Simulation summary

Crystal	Symmetry	Method	Result
CaIn5Pb2 intermetallic	P4/mmm, no. 123	PBEsol	mean atomic volume 27 Å^3/atom
ordered SnSe0.2S0.8	Ama2, no. 40	r2SCAN	density ρ 5.04 g/cm³; formation energy ΔEcp relative to the most competing phases 21 meV per atom; atomisation energy per atom 3.52 eV per atom
tungsten digermanide	I4/mmm, no. 139	r2SCAN	magnetic moment 0.0 μ_B/atom
MgBe2S3	Cc	r²SCAN+rVV10	G-modulus 43 GPa; modulus of elasticity 109 GPa